{"compound": "Cd3MnSe4", "space_group": "Pmn21", "method": "r2SCAN meta-GGA", "total magnetic moment per atom [Bohr magnetons per atom]": 0.0}
{"compound": "Fe3Ca2O3S2", "space_group": "No. 123", "method": "r2SCAN meta-GGA", "total magnetic moment per atom [Bohr magnetons per atom]": 0.3}
{"compound": "PbFCl-type LaOCl", "method": "r2SCAN+rVV10", "total magnetic moment per atom [Bohr magnetons per atom]": 0.0}
{"compound": "MoReCl7 (molybdenum rhenium chloride)", "space_group": "No. 14", "method": "r2SCAN+U+rVV10", "total magnetic moment per atom [Bohr magnetons per atom]": 0.0}
{"compound": "LiMnP (lithium manganese phosphide)", "space_group": "No. 131", "method": "HSE06+D3", "total magnetic moment per atom [Bohr magnetons per atom]": 0.0}
{"compound": "intermetallic Gd3NiRh2Sn3", "space_group": "No. 189", "method": "r2SCAN meta-GGA", "total magnetic moment per atom [Bohr magnetons per atom]": 2.4}
{"compound": "intermetallic CaNiSn", "space_group": "No. 129", "method": "DFT (PBEsol)", "total magnetic moment per atom [Bohr magnetons per atom]": 0.0}
{"compound": "HgWF6 (mercury tungsten fluoride)", "space_group": "No. 148", "method": "r2SCAN meta-GGA", "total magnetic moment per atom [Bohr magnetons per atom]": 0.0}
{"compound": "K6Po2Te", "space_group": "I4/mmm", "method": "r2SCAN+rVV10", "total magnetic moment per atom [Bohr magnetons per atom]": 0.0}
{"compound": "LiMgFeF6", "space_group": "Cmmm", "method": "r2SCAN+U", "total magnetic moment per atom [Bohr magnetons per atom]": 0.0}
{"compound": "Sr4FeScO8 (strontium iron scandium oxide)", "space_group": "No. 123", "method": "r2SCAN meta-GGA", "total magnetic moment per atom [Bohr magnetons per atom]": 0.3}
{"compound": "Cs2VF4 (cesium vanadium fluoride)", "space_group": "No. 139", "method": "DFT (PBEsol)", "total magnetic moment per atom [Bohr magnetons per atom]": 0.0}
{"compound": "Pd3Ba2O4Cl2", "space_group": "No. 139", "method": "HSE06 hybrid DFT", "total magnetic moment per atom [Bohr magnetons per atom]": 0.0}
{"compound": "BeAgBO3", "space_group": "No. 1", "method": "r2SCAN+rVV10", "total magnetic moment per atom [Bohr magnetons per atom]": 0.0}
{"compound": "spinel ZnY2S4", "method": "HSE06 hybrid DFT", "total magnetic moment per atom [Bohr magnetons per atom]": 0.0}
{"compound": "Cu2Mn3O8 (copper manganese oxide)", "space_group": "No. 12", "method": "r2SCAN+rVV10", "total magnetic moment per atom [Bohr magnetons per atom]": 0.0}